* LaRhNiSi₂ [I-4m2]: GGA-PBEsol electronic DOS in a window of about ±0.2 eV centered on the Fermi energy 0.908 states/eV per atom
* MnGaAl2 [I4/mmm]: SOGGA electronic DOS in a window of about ±0.2 eV centered on the Fermi energy 0.346 states/eV per atom, Fermi-surface average of vF 3.951 10⁵ m/s, spin polarisation of the electronic states near the Fermi level 57.13 %, largest on-site spin moment 2.054 Bohr magnetons
* PdAu₄In (100) [C2/m], 17.4 Å film: MVS electronic DOS in a window of about ±0.2 eV centered on the Fermi energy 0.340 states/eV per atom
* AgAl, slab cut parallel to the (100) plane, about 9 Å thick ({110} on the underlying cubic axes), with In for the outermost Al: r²SCAN (remark: doubtful) electronic DOS in a window of about ±0.2 eV centered on the Fermi energy 0.354 states/eV per atom